Simulation summary

Within revPBE, Ta2MoCo9 [R3m] (+0.8% biaxial strain in the (0001) plane) is found to have a D(E) averaged from about 0.4 eV below to about 0.4 eV above E_F of 0.963 states/eV per atom.